DFT results

In3GaAs4 (indium gallium arsenide) (Pm), substitutional S on the As site (site 4 of 4), 1-in-16 replacement by HSE (remark: doubtful: it includes the strain energy of another functional's geometry) -> substitution energy E_sub 0.38 eV
RuRh5Al6 (Immm), (001) surface, 18.9 Å film by GGA-PBEsol -> N(E) within ~0.2 eV of EF 0.278 states/eV per atom
V3C2Si (P63/mmc), neutral C vacancy, 48-atom cell, from the pure elements by PET-MAD-S 1.6 (machine-learned potential) -> defect formation enthalpy ΔHf 1.11 eV
Ba5RhAu2 (Pbam), (010) surface, 13.4 Å film by r²SCAN -> mean distance to the closest neighbouring atom 3.092 Å, film thickness (nucleus to nucleus) 12.81 Å, min. internuclear distance 2.948 Å
TiMn2O6 (titanium manganese oxide) (P-31m), neutral O vacancy, calculated in a cell of 27 atoms by r2SCAN+rVV10 (remark: not the ground state) -> computed widest DOS gap near the Fermi level EF 0.680 eV, computed HOMO-LUMO gap 0.680 eV
Ga8AsSb7 (P2), neutral Sb vacancy (site 1 of 3), 32-atom cell, from the pure elements by mBEEF (remark: doubtful: it includes the strain energy of another functional's geometry) -> defect formation enthalpy ΔHf 3.36 eV
Ba3Ta2CrO9 (barium tantalum chromium oxide) (P-3m1) by r2SCAN+rVV10 -> N(E) within ~0.4 eV of EF 0.136 states/eV per atom, spin polarization near the Fermi level -70.00 %, maximum spin magnetic moment on a single atom 2.306 μ_B
TiPt7 intermetallic (C2/m), substitutional Zr on the Ti site, 1-in-4 replacement by GGA-PBEsol -> N(E) within ~0.4 eV of EF 0.827 states/eV per atom
Pb4 S2 Se3 Sn1 (Cm), (010) slab, 4.2 Å thick by HSE -> E_surf 0.14 J m-2
C1 N7 V8 W4 Zr4 (Fmm2) by r2SCAN+SOC (remark: doubtful: it includes the strain energy of another functional's geometry) -> E_f -0.79 eV/atom
MgIn6Sn2 (P-3m1), (11-20) surface, 7.8 Å film by r²SCAN (remark: doubtful) -> N(E) within ~0.2 eV of EF 0.323 states/eV per atom
Mg2Cd2ZnS5 (magnesium cadmium zinc sulfide) (Cm) by HSE -> computed widest DOS gap near the Fermi level EF 3.062 eV, computed HOMO-LUMO gap 3.062 eV
Hf4Ti4C5 (R3m), P substituting for C (site 3 of 3), 1 in 10 by GGA-PBEsol -> N(E) within ~0.4 eV of EF 0.453 states/eV per atom
Fe2Co2PtNi intermetallic (P-3m1), (10-10) slab, 10.5 Å thick by r²SCAN -> N(E) within ~0.2 eV of EF 0.497 states/eV per atom, spin polarization near the Fermi level -41.34 %, maximum spin magnetic moment on a single atom 3.194 μ_B
Hf2ZrSe2Te4 (P3m1), neutral Te vacancy (site 2 of 4), 36-atom cell, from the pure elements by r2SCAN+D3(BJ) -> defect formation enthalpy ΔHf 3.58 eV
Ti5Mn4Cu (P4/mmm) by GGA-PBEsol -> bulk elastic modulus 175 GPa